r2SCAN run on La2Pt3In3 (space group Amm2, no. 38) finished: average volume per atom = 23.4 Å3/atom
PBEsol run on Pd3Ni3Ag2AuSn6 (space group R3, no. 146) finished: average volume per atom = 17.7 Å3/atom
Stillinger-Weber (force field) run on Zn4S3Te (space group R3m), at 6 GPa finished: average volume per atom = 21.2 Å3/atom
r2SCAN run on TiV4Mo (space group Cmmm, no. 65) finished: average volume per atom = 14.2 Å3/atom
r2SCAN run on NiZn2O4 (space group Imma, no. 74), -0.75% biaxial strain in the (010) plane finished: average volume per atom = 10.1 Å3/atom
PBEsol run on Cu2Co3 (space group Fmmm, no. 69), at 5 GPa finished: average volume per atom = 10.6 Å3/atom
PBEsol run on CoPtCu2Al4 (space group P4mm, no. 99) finished: average volume per atom = 12.9 Å3/atom
MACE-MPA-0 (machine-learned potential) run on Tl2BiO5 (space group C2/c, no. 15), -2.25% uniaxial strain along [100] finished: average volume per atom = 15.7 Å3/atom
rVV10 run on C3H3IN2O3 (space group P21/m), at 3 GPa finished: average volume per atom = 11.0 Å3/atom
PET-MAD-S 1.6 (machine-learned potential) run on Na2Li4Ac2BiSb3 (space group Cm, no. 8) finished: average volume per atom = 26.2 Å3/atom
SevenNet-l3i5 (machine-learned potential) run on Ag2CuPbSe4 (space group I-4, no. 82) finished: average volume per atom = 27.1 Å3/atom
r2SCAN run on Mn3Au5 (space group P4/mmm, no. 123) finished: average volume per atom = 16.7 Å3/atom
SevenNet-l3i5 (machine-learned potential) run on CsCrSb2S7 (space group C2, no. 5) finished: average volume per atom = 32.8 Å3/atom
MS-PBEl run on Au2SnSb (space group P4/mmm), +0.8% uniaxial strain along [110] finished: average volume per atom = 22.8 Å3/atom
PET-OMAD-S (machine-learned potential) run on Be3HgS4 (space group P-43m) finished: average volume per atom = 16.6 Å3/atom
PET-OMat-S (machine-learned potential) run on CuC2N3 (space group Pnma, no. 62) (remark: doubtful: it relaxed to a cell whose proportions differ from the given one's by over 8%) finished: average volume per atom = 18.7 Å3/atom
GAM run on Ba2SrSn2O7 (space group I4/mmm, no. 139), at 10 GPa finished: average volume per atom = 14.7 Å3/atom
PBEsol run on Ag4Si2TeSe5 (space group Cm) finished: average volume per atom = 24.9 Å3/atom
PBEsol run on Fe6InSi (space group R-3m, no. 166) finished: average volume per atom = 11.8 Å3/atom
r2SCAN run on Mg4TiSnO8 (space group P-1) finished: average volume per atom = 12.1 Å3/atom
GFN1-xTB (tight binding) run on InGaP2 (space group P3m1), -0.75% biaxial strain in the (0001) plane finished: average volume per atom = 23.9 Å3/atom
r2SCAN run on CaAuF5 (space group P-1, no. 2) finished: average volume per atom = 17.0 Å3/atom
PET-MAD-S 1.6 (machine-learned potential) run on CuGaSeS (space group P-4, no. 81) finished: average volume per atom = 20.2 Å3/atom
AM05 run on Sr3Sc2O5Te (space group P4/mmm, no. 123) finished: average volume per atom = 17.2 Å3/atom
WC run on YCuO3 (space group Pm-3m, no. 221) finished: average volume per atom = 10.5 Å3/atom
HSE06 run on Co2Cu2Ni3 (space group Cm) (remark: doubtful: the cell isn't fully relaxed) finished: average volume per atom = 11.9 Å3/atom
rev-vdW-DF2 run on Pb5SnS5Te (space group P3m1), -0.5% biaxial strain in the (0001) plane finished: average volume per atom = 28.0 Å3/atom
rVV10 run on C8H6N2O2Te4 (space group P-1, no. 2) finished: average volume per atom = 14.6 Å3/atom
SG4 run on Hf2OsIn (space group P4/mmm) finished: average volume per atom = 19.2 Å3/atom
r2SCAN run on Ti5Ga (space group Cmmm, no. 65) finished: average volume per atom = 16.6 Å3/atom
optB88-vdW run on H4NI (space group P4/nmm) finished: average volume per atom = 13.5 Å3/atom
HSE06 run on MgAg2SnSe4 (space group I-42m, no. 121), +0.75% biaxial strain in the (110) plane finished: average volume per atom = 27.8 Å3/atom